According to r2SCAN on r2SCAN+rVV10 geometries, an N atom (bonded to N) of intact adsorbed N2O on fluorinated monoclinic HfO2(001), with 7.6 bridging F per nm² (coverage 0.95 per nm²) (remark: one of several forms of this termination; the surface is metastable, as it has a lower form) has a ground-state QTAIM charge of N of 0.54 e.
According to r²SCAN, an Al_Ga-In_Ga pair in wurtzite GaN (P6₃mc) (charge state 0) has a Bader charge of one N atom 3.6 Å from the defect center of -1.62 e, a q_Bader(Ga) averaged over 4 atoms 4.2 Å from the defect center of 1.61 e and a Bader charge of one Ga atom 4.8 Å from the defect center of 1.61 e.
At the r2SCAN on r2SCAN+rVV10 geometries level, a surface N atom (bonded to 2 Si, and to C of the adsorbate; 0.4 Å below the adsorbate-free surface's top heavy atom) beside intact adsorbed CO2 on pristine β-Si₃N₄(0001) (areal coverage of 0.67 per square nanometer) (remark: the surface is metastable, as it has a lower form) shows a ground-state QTAIM charge of N of -1.88 e and a QTAIM charge of N in the presence of the core hole, including the hole's charge of -1.50 e.
According to r2SCAN on r2SCAN+rVV10 geometries, a surface N atom (bonded to 3 Al, and to Ga of the adsorbate; 0.1 Å above the adsorbate-free surface's top heavy atom; one of 2 alike) beside reacted GaEt3 (split into C4H10Ga (on Al and N) and C2H5 (on Al)) on clean AlN(101̄0) (areal coverage of 1.08 per square nanometer) (remark: other products may be lower) has a ground-state QTAIM charge of N of -2.23 e, a QTAIM charge of N in the presence of the core hole, including the hole's charge of -1.68 e and an initial-state ΔBE(N 1s) range across like atoms (max − min) of 0.11 eV.
At the r²SCAN level, an N atom (bonded to 5 Ta at 2.03 to 2.17 Å; 3.2 Å from the defect's centre; 2.7 Å into the electrode from the electrode's outer plane) at interstitial O (3.3 Å into the electrode from the electrode's outer plane) in a stack of amorphous SiO2 between TaN(001) electrodes with 4.0 more O per nm² (remark: one small model of the interface; includes a wider rearrangement of the stack) shows a ground-state QTAIM charge of N of -1.69 e.
According to r²SCAN, a C_O-N_O pair in baddeleyite (ZrO₂) (charge +3, on the O site with 3 Zr at 2.05 to 2.16 Å, atom: N with 1 C at 1.18 Å and 3 Zr at 2.37 to 2.80 Å, part of the defect) has a N Bader charge q (ground state) of -1.54 e.
At the r2SCAN on r2SCAN+rVV10 geometries level, an N atom (in C4H12NSi; bonded to 2 C and Si; accepting an H bond from O) of the adsorbed product of the step O-H* + SiH2(NEt2)2 → O-SiH2(NEt2)* + HNEt2 on dimerized Si(100) (2×1) fully covered by OH/H pairs, one per dimer, with the OH groups in line along one side of the row (areal coverage of 0.85 per square nanometer) (remark: the surface is metastable, as it has a lower form; the product may have lower forms) shows a ground-state QTAIM charge of N of -1.52 e, a QTAIM charge of N in the presence of the core hole, including the hole's charge of -1.33 e and an extra electrons in the adsorbate's Bader volumes with the core hole relative to the ground state (overestimate of charge transfer) of 0.15.
According to r2SCAN on r2SCAN+rVV10 geometries, an N atom (in CH3N; bonded to C, and to 3 Co of the surface) of the adsorbed product of the step NMe2* → NMe* + CH3* (earlier: NMe2 is adsorbed alone) on bare Co(0001) (coverage 1.19 per nm²) (remark: the product may have lower forms) has a ground-state QTAIM charge of N of -1.15 e, a QTAIM charge of N in the presence of the core hole, including the hole's charge of -1.15 e, a ground-state local spin moment of N of 0.16 μ_B, a m_spin at the N site (core hole present) of 0.12 μ_B and an extra electrons in the adsorbate's Bader volumes with the core hole relative to the ground state (overestimate of charge transfer) of 0.88.
At the r2SCAN on r2SCAN+rVV10 geometries level, an N atom (in C6H14NSi; bonded to 2 C and Si) of reacted SiH3(NiPr2) (split into C6H14NSi (on Pd) and 3 × H (on Pd)) on bare Pd(111) (coverage 0.95 per nm²) (remark: other products may be lower) shows a ground-state QTAIM charge of N of -1.56 e, a QTAIM charge of N in the presence of the core hole, including the hole's charge of -1.34 e and an extra electrons in the adsorbate's Bader volumes with the core hole relative to the ground state (overestimate of charge transfer) of 0.76.
At the r²SCAN level, N trapped at a vacancy of Ti in titanium carbide TiC (Fm3̄m) (N adjacent to 5 Ti, with C of the host shifted off the regular lattice sites) shows a N Bader charge of -1.58 e and a QTAIM atomic basin volume of N of 11.4 Å³.
According to r2SCAN on r2SCAN+rVV10 geometries, a surface N atom (bonded to 2 H, and to O of the adsorbate; accepting an H bond from N, donating an H bond to N; 0.4 Å above the adsorbate-free surface's top heavy atom) beside reacted atomic O (turned into H2NO (with NH2 from the slab, on Si)) on α-cristobalite SiO₂(101) slab carrying 4.9 NH₂ per nm² of surface (areal coverage of 0.61 per square nanometer) (remark: one of several forms of this termination; the surface is metastable, as it has a lower form; other products may be lower) has a ground-state QTAIM charge of N of -0.65 e and a QTAIM charge of N in the presence of the core hole, including the hole's charge of -0.76 e.
At the r2SCAN on r2SCAN+rVV10 geometries level, an N atom (bonded to 2 C, and to Zn of the surface) of intact adsorbed pyridine on hydroxylated wurtzite ZnO(0001) (5.6 bridging OH/nm²) (areal coverage of 0.92 per square nanometer) (remark: the slab has an unscreened polarization field; a bond of the surface opens) shows a ground-state QTAIM charge of N of -1.33 e.